DFT results

strontium cadmium hafnium oxide SrCdHf2O6 (P42/nmc, no. 137) / r2SCAN / mass density 8.32 g/cc / signed distance to the hull of all other phases (positive above) 1 meV/atom / energy of cohesion 6.48 eV/atom
LaBN2 (R-3c, no. 167) / r²SCAN+rVV10 / theoretical electronic band gap 2.40 eV